Computed values

Formula & System & Theory & Remark & Result \\
\hline
low-cristobalite SiO2(101) (single-silanol coverage: 4.9 nm⁻²) & band of the Si-O stretch of OH bonded to Si (one mode per cell) at the reacting site after the step O-MoCl4* + H2S → O-MoCl3(SH)* + HCl (earlier: MoCl5 binds at O-H and loses Cl as HCl), cell covering 1.6 square nanometres & rev-vdW-DF2 & such values missed their lab check in r2SCAN+rVV10; the product may have lower forms & harmonic wavenumber 877 cm^-1 \\
amine-functionalized monoclinic HfO2(001) bearing 3.8 bridging NH2 and 3.8 bridging OH groups per square nanometer & C atom (bonded to O and 2 C, and to N of the surface) of intact adsorbed hexafluoroacetylacetone (enol), surface coverage 0.95 nm⁻² & HSE06 ΔSCF on r²SCAN+rVV10 geometries & its lab check passed, but had no case like this; the surface is metastable, as it has a lower form; at best metastable, as a reacted form is lower; a bond of the surface opens & C 1s binding energy (referenced to the vacuum level of the adsorbate-free surface, calibrated to one measured line) 292.55 eV \\
surface reaction HCOOH* → HCOO* + H* over Rh(211) in the presence of 1.7 adsorbed acac groups per nm² & 1.78 nm² cell, acac: acetylacetonate & r²SCAN+rVV10//rev-vdW-DF2 & the same calculation in rev-vdW-DF2 missed its lab check on clean surfaces' barriers; the slab's lower magnetic state isn't used; the clean surface's cell may differ in width & transition-state energy relative to that on the clean surface, both referenced to the gas phase 0.04 eV \\
chlorine-passivated Si0.5Ge0.5(100)-2×1 surface (one Cl on each dimer atom) & surface Si atom (bonded to Cl and 2 Ge, and to O of the adsorbate; 1.7 Å below the adsorbate-free surface's top heavy atom) beside adsorbed atomic O, surface coverage 0.82 nm⁻² & PBEsol ΔSCF on r²SCAN+rVV10 geometries & one random arrangement of the alloy; a bond of the surface opens & Si 2p3/2 binding energy (referenced to the vacuum level of the adsorbate-free surface, calibrated to one measured line) 106.78 eV; Si 2p3/2 core-level shift with respect to the substrate line 1.41 eV \\